First-principles data

1. GaMe3 adsorbed on fluorinated monoclinic HfO2(-111), with 18.3 F per nm², adsorbed as the whole molecule, 0.76 per square nanometre: r²SCAN+rVV10 (remark: the surface is metastable, as it has a lower form) minimum Ga-F distance between adsorbate Ga and surface F 2.41 Å, largest change in gallium-carbon bond length on adsorption 0.013 Å